According to optB88-vdW, MoPtAl2 in P4/mmm, No. 123 has a formation energy per atom of -0.6 eV per atom.